According to HISS, an O vacancy–H complex near the amorphous Al2O3/bixbyite In2O3(001) interface (7.3 Å from interface 1, on the bixbyite In2O3 side) (remark: one site in one model; one charge is only metastable; the passivant doesn't stay bonded at the defect; its depth differs with its charge; the same calculation in HSE06 missed its lab check) has an ε(+3/+2) above EV of bixbyite In2O3 of 3.87 eV.